{"formula": "SnGe7Si4", "sg": "P1", "xc": "MACE-MPA-0 (machine-learned potential)", "remark": "without LO-TO splitting", "ω_max(Γ) [1/cm]": 395}
{"formula": "tetragonal Ag2Pd3Zn", "sg": "P4/mmm", "xc": "SevenNet-0 (machine-learned potential)", "atomic volume [Å3/atom]": 16.0}
{"formula": "tetragonal Co2NiIn3", "sg": "P4/mmm", "xc": "BLYP", "density of states N(E) averaged over approximately E_F ± 0.4 eV [states/eV per atom]": 0.720, "spin polarization near E_F [%]": -14.34, "largest local magnetic moment (spin contribution) [μB]": 0.615}
{"formula": "trigonal InAu2ZnGa", "sg": "P3m1", "xc": "PET-MAD-S 1.6 (machine-learned potential)", "elastic tensor component C44 [GPa]": 11.51, "Poisson's ratio (Voigt–Reuss–Hill average)": 0.460, "speed of sound (longitudinal, polycrystalline) [km/s]": 2.761, "polycrystalline shear wave velocity [km/s]": 0.754, "Debye characteristic temperature from elastic data [K]": 94.52}